- AuAl in No. 62, Fe at the Au position, 6.25% Fe: AM05 average DOS within approximately ±0.4 eV of the Fermi level 0.281 states/eV per atom, spin polarization near E_F -16.74 %, maximum spin magnetic moment on a single atom 1.515 Bohr magnetons
- ZrTaSe2Te2 in No. 164, Nb at the Ta position, 25% Nb: v2-sregTM average DOS within approximately ±0.4 eV of the Fermi level 0.399 states/eV per atom
- BaNb7O9 in No. 123, Cd at the Nb position (site 1 of 3), 1 in 14: r2SCAN+SOC (remark: doubtful) average DOS within approximately ±0.4 eV of the Fermi level 0.227 states/eV per atom
- ZnIn5Te8 in C2, neutral In vacancy (site 1 of 4), 28-atom cell: DFT (PBEsol) average DOS within approximately ±0.4 eV of the Fermi level 0.253 states/eV per atom